First-principles data

| Crystal | Symmetry | Theory | Remark | Result |
|---|---|---|---|---|
| Cu3VTe3S | R3m | r2SCAN+SOC | The undoped crystal's own electrons and holes change the coefficient by 10 μV/K or more up to 10¹⁸ per cm³ at 600 K and up to 10¹⁹ at 900 K, and the second set's often at heavier doping and lower temperature too. Those values hang on the gap, and on giving electrons and holes the same relaxation time. r2SCAN usually makes a gap too narrow. HSE06 gives these bands a gap of 0.99 eV | undoped Seebeck coefficient at 300 K 587 μV/K; undoped Seebeck coefficient at 600 K 333 μV/K; undoped Seebeck coefficient at 900 K 250 μV/K |
| LaP2 | Cc | HSE06+SOC | - | undoped Seebeck coefficient at 600 K -445 μV/K; undoped Seebeck coefficient at 900 K -452 μV/K |
| ottemannite Sn2S3 | Pnma | r2SCAN+SOC | The undoped crystal's own electrons and holes change the coefficient by 10 μV/K or more up to 10¹⁹ per cm³ at 900 K, and the second set's often at heavier doping and lower temperature too. Those values hang on the gap, and on giving electrons and holes the same relaxation time. r2SCAN usually makes a gap too narrow. HSE06 gives these bands a gap of 1.24 eV | thermopower S (undoped, a direction, 600 K) 424 μV/K; thermopower S (undoped, a direction, 900 K) 292 μV/K; thermopower S (undoped, b direction, 600 K) -295 μV/K; thermopower S (undoped, b direction, 900 K) -200 μV/K; undoped c-axis Seebeck coefficient at 600 K -636 μV/K; undoped c-axis Seebeck coefficient at 900 K -471 μV/K |
| C12H8FeN10 | C2/m | r2SCAN+SOC | - | undoped Seebeck coefficient at 900 K 611 μV/K |
| ScBiO4 | P2/c | r2SCAN+SOC | - | undoped thermopower at 900 K with ∇T along the direction of best electrical conduction -781 μV/K; intrinsic Seebeck coefficient along the second most conductive axis at 900 K -803 μV/K; undoped Seebeck coefficient along the third-best conducting direction at 900 K -544 μV/K |
| stannite CdCu2GeS4 | - | HSE06+SOC | - | thermopower S (undoped, a direction, 900 K) -509 μV/K; undoped c-axis Seebeck coefficient at 900 K -542 μV/K |
| Ga2SrP2 | R-3m | r2SCAN+SOC | The undoped crystal's own electrons and holes change the coefficient by 10 μV/K or more up to 10¹⁸ per cm³ at 600 K and up to 10¹⁹ at 900 K, and the second set's often at heavier doping and lower temperature too. Those values hang on the gap, and on giving electrons and holes the same relaxation time. r2SCAN usually makes a gap too narrow. HSE06 gives these bands a gap of 0.56 eV | thermopower S (undoped, a direction, 300 K) -235 μV/K; thermopower S (undoped, a direction, 600 K) -204 μV/K; thermopower S (undoped, a direction, 900 K) -192 μV/K; undoped c-axis Seebeck coefficient at 300 K 503 μV/K; undoped c-axis Seebeck coefficient at 600 K 294 μV/K; undoped c-axis Seebeck coefficient at 900 K 230 μV/K |
| Rb3Sb2Br9 | P-3m1 | r2SCAN+SOC | - | thermopower S (undoped, a direction, 900 K) -262 μV/K; undoped c-axis Seebeck coefficient at 900 K 352 μV/K |
| Cd2SnSiAs4 | I-42m | r2SCAN+SOC | The undoped crystal's own electrons and holes change the coefficient by 10 μV/K or more up to 10¹⁹ per cm³ at 300 K, up to 10²⁰ at 600 K and up to 10²⁰ at 900 K, and the second set's often at heavier doping and lower temperature too. Those values, of which some even have their sign reversed, hang on the gap, and on giving electrons and holes the same relaxation time. r2SCAN usually makes a gap too narrow | thermopower S (undoped, a direction, 300 K) -67 μV/K; thermopower S (undoped, a direction, 600 K) -51 μV/K; thermopower S (undoped, a direction, 900 K) -46 μV/K; undoped c-axis Seebeck coefficient at 300 K -16 μV/K; undoped c-axis Seebeck coefficient at 600 K -21 μV/K; undoped c-axis Seebeck coefficient at 900 K -14 μV/K |
| CdAg2SiS4 | Pmn2_1 | r2SCAN+SOC | - | undoped Seebeck coefficient at 900 K -613 μV/K |
| SnCuYS3 | P2_1/m | r2SCAN+SOC | - | undoped thermopower at 900 K with ∇T along the direction of best electrical conduction -376 μV/K; intrinsic Seebeck coefficient along the second most conductive axis at 900 K -250 μV/K; undoped Seebeck coefficient along the third-best conducting direction at 900 K -449 μV/K |
| Ca6Si2O | Fm-3m | HSE06+SOC | - | undoped Seebeck coefficient at 600 K -463 μV/K; undoped Seebeck coefficient at 900 K -325 μV/K |
| SrCa4Te5 | I4/mmm | HSE06+SOC | - | undoped Seebeck coefficient at 900 K -268 μV/K |
| SnAgSbS4 | Imma | HSE06+SOC | - | thermopower S (undoped, a direction, 300 K) -621 μV/K; thermopower S (undoped, a direction, 600 K) -303 μV/K; thermopower S (undoped, a direction, 900 K) -212 μV/K; thermopower S (undoped, b direction, 300 K) -508 μV/K; thermopower S (undoped, b direction, 600 K) -237 μV/K; thermopower S (undoped, b direction, 900 K) -164 μV/K |
| Au2PdF6 | P-1 | HSE06+SOC | - | undoped thermopower at 900 K with ∇T along the direction of best electrical conduction -1040 μV/K; intrinsic Seebeck coefficient along the second most conductive axis at 900 K -594 μV/K; undoped Seebeck coefficient along the third-best conducting direction at 900 K -89 μV/K |
| β-MoTe2 | - | r2SCAN+SOC | The undoped crystal's own electrons and holes change the coefficient by 10 μV/K or more up to 10²⁰ per cm³ at 300 K, up to 10²¹ at 600 K and up to 10²¹ at 900 K, and the second set's often at heavier doping and lower temperature too. Those values, of which some even have their sign reversed, hang on the overlap, and on giving electrons and holes the same relaxation time. r2SCAN can close a real gap. HSE06 gives these bands no gap | undoped Seebeck coefficient along the third-best conducting direction at 300 K 41 μV/K; undoped Seebeck coefficient along the third-best conducting direction at 600 K 55 μV/K; undoped Seebeck coefficient along the third-best conducting direction at 900 K 64 μV/K |